Calculated properties

Formula & Symmetry & Method & Result \\
\hline
orthorhombic LaBS$_{3}$ & Pna2$_{1}$ & r²SCAN & r.m.s. amplitude of vibration of lanthanum parallel to the a axis at 298 K 0.102 angstrom; r.m.s. amplitude of vibration of lanthanum parallel to the b axis at 298 K 0.098 angstrom; La c-axis RMS displacement at 298 K 0.089 angstrom; r.m.s. amplitude of vibration of boron parallel to the a axis at 298 K 0.109 angstrom; r.m.s. amplitude of vibration of boron parallel to the b axis at 298 K 0.097 angstrom; B c-axis RMS displacement at 298 K 0.099 angstrom \\
tetragonal Ba$_{2}$MnO$_{3}$F & P4/nmm & r2SCAN+U & F c-axis RMS displacement at 298 K 0.131 angstrom; rms vibrational amplitude of fluorine in a direction perpendicular to c at 298 K 0.130 angstrom \\
Zn2Fe3RhO8 & R-3m & r2SCAN+U & Zn c-axis RMS displacement at 298 K 0.071 angstrom; rms vibrational amplitude of zinc in a direction perpendicular to c at 298 K 0.076 angstrom; Fe c-axis RMS displacement at 298 K 0.074 angstrom; rms vibrational amplitude of iron in a direction perpendicular to c at 298 K 0.067 angstrom; Rh c-axis RMS displacement at 298 K 0.054 angstrom; rms vibrational amplitude of rhodium in a direction perpendicular to c at 298 K 0.056 angstrom \\
trigonal Sc$_{4}$V$_{2}$O$_{9}$ & P$\bar{3}$c1 & r2SCAN+U & Sc c-axis RMS displacement at 298 K 0.067 angstrom; rms vibrational amplitude of scandium in a direction perpendicular to c at 298 K 0.066 angstrom; V c-axis RMS displacement at 298 K 0.063 angstrom; rms vibrational amplitude of vanadium in a direction perpendicular to c at 298 K 0.063 angstrom; O c-axis RMS displacement at 298 K 0.080 angstrom; rms vibrational amplitude of oxygen in a direction perpendicular to c at 298 K 0.075 angstrom \\
La2Co2O5 & Pnma & r2SCAN+U & r.m.s. amplitude of vibration of lanthanum parallel to the a axis at 298 K 0.115 angstrom; r.m.s. amplitude of vibration of lanthanum parallel to the b axis at 298 K 0.084 angstrom; La c-axis RMS displacement at 298 K 0.094 angstrom; r.m.s. amplitude of vibration of cobalt parallel to the a axis at 298 K 0.094 angstrom; r.m.s. amplitude of vibration of cobalt parallel to the b axis at 298 K 0.090 angstrom; Co c-axis RMS displacement at 298 K 0.081 angstrom \\
tetragonal Zn$_{5}$In$_{2}$S$_{8}$ & I$\bar{4}$m2 & r²SCAN & Zn c-axis RMS displacement at 298 K 0.113 angstrom; rms vibrational amplitude of zinc in a direction perpendicular to c at 298 K 0.111 angstrom; In c-axis RMS displacement at 298 K 0.099 angstrom; rms vibrational amplitude of indium in a direction perpendicular to c at 298 K 0.105 angstrom; S c-axis RMS displacement at 298 K 0.103 angstrom; rms vibrational amplitude of sulfur in a direction perpendicular to c at 298 K 0.100 angstrom \\
monoclinic Ti$_{5}$TaC$_{6}$ & C2/m & r²SCAN & r.m.s. amplitude of vibration of carbon parallel to the a axis at 298 K 0.056 angstrom; r.m.s. amplitude of vibration of carbon parallel to the b axis at 298 K 0.056 angstrom; C c-axis RMS displacement at 298 K 0.056 angstrom \\
monoclinic Bi$_{2}$MgPdO$_{6}$ & P2$_{1}$/c & r²SCAN & r.m.s. amplitude of vibration of bismuth parallel to the a axis at 298 K 0.075 angstrom; r.m.s. amplitude of vibration of bismuth parallel to the b axis at 298 K 0.075 angstrom; Bi c-axis RMS displacement at 298 K 0.077 angstrom; r.m.s. amplitude of vibration of magnesium parallel to the a axis at 298 K 0.080 angstrom; r.m.s. amplitude of vibration of magnesium parallel to the b axis at 298 K 0.076 angstrom; Mg c-axis RMS displacement at 298 K 0.075 angstrom \\